| Crystal | Symmetry | Functional | Lowest plasmon resonance energy (max-conductivity or avg. polarization) [eV] |
|---|---|---|---|
| ScZr2S4 | P2/m | r2SCAN, for the best-conducting or the mean polarisation | 20.09 |